Calculated properties

Formula  Case  Method  Remark  two-body interaction energy at 1.2 Å separation [eV]  two-body interaction energy at 1.3 Å separation [eV]  two-body interaction energy at 1.4 Å separation [eV]  two-body interaction energy at 1.5 Å separation [eV]  two-body interaction energy at 1.6 Å separation [eV]  two-body interaction energy at 1.8 Å separation [eV]
Sc–Y pair (neutral atoms, isolated)  lowest state found, E(AB) − E(A) − E(B)  scalar-relativistic LDA  not checked against measurements  52.72  34.09  21.72  13.45  7.878  1.524